Task: estimate the r2SCAN+rVV10 result for a surface Cu atom (bonded to 9 Cu, and to C of the adsorbate; 0.1 Å above the adsorbate-free surface's top heavy atom; one of 3 alike) beside reacted ZnEt2 (split into C2H5Zn (on Cu) and C2H5 (on Cu)) on clean Cu(111) (adsorbed at an areal density of 0.67/nm²) (remark: other products may be lower).
Answer: shortest Cu–Cu bond length 2.46 Å, longest Cu–Cu bond 2.57 Å and interatomic distance of the Cu-C bond (substrate to adsorbate) 2.27 Å